First-principles data

According to DFT-PBEsol, In₆PNAs₄ (Pmm2) (SL with (m, n) = (1, 1)) has an incompressibility of 64 GPa.
At the PET-OMat-S (machine-learned potential) level, CoNiAgCuSn4 (P2/m) (1 + 1 superlattice) shows an incompressibility of 85 GPa.
According to MACE-MPA-0 (machine-learned potential), Mn₃Cu₃Sn₂ intermetallic (P6̄m2) (SL with (m, n) = (1, 1)) has an incompressibility of 73 GPa.
At the MACE-MPA-0 (machine-learned potential) level, the potassium silver tantalum oxide KAgTa₂O₆ (P4/mmm) (SL with (m, n) = (1, 1)) shows an incompressibility of 186 GPa.
At the PET-OMat-S (machine-learned potential) level, TiNbSiGe (Pmm2) (remark: doubtful: it relaxed to a cell whose proportions differ from the given one's by over 8%) shows an incompressibility of 134 GPa.
At the SevenNet-0 (machine-learned potential) level, Zr₄S₄SeTe₃ (Cm) shows an incompressibility of 25 GPa.
According to SevenNet-0 (machine-learned potential), Mn₂Al₂SiGe (P4mm) (SL with (m, n) = (1, 1)) has an incompressibility of 118 GPa.
According to rev-vdW-DF2, the tungsten molybdenum sulfide WMoS₄ (P6̄m2) has an incompressibility of 59 GPa.
According to PET-MAD-S 1.6 (machine-learned potential), LaSiGe (I4̄m2) (SL with (m, n) = (1, 1)) has an incompressibility of 64 GPa.
According to PET-OMat-S (machine-learned potential), TaNbAsP (Pmn21) (2 + 2 superlattice) has an incompressibility of 181 GPa.
According to SevenNet-l3i5 (machine-learned potential), WGeSi (I4mm) has an incompressibility of 216 GPa.
At the MACE-MPA-0 (machine-learned potential) level, HfZrGeSiO₈ (I4̄) (SL with (m, n) = (1, 1)) shows an incompressibility of 216 GPa.